Crystal	Symmetry	Theory	Remark	Enthalpy of mixing ΔH_mix from the Imm2 end members SnGe₂SiO₈ and SnHf₂SiO₈ [meV atom⁻¹]
SnHfGeSiO8	Imm2	PBE	doubtful: it includes the strain energy of another functional's geometry	14.96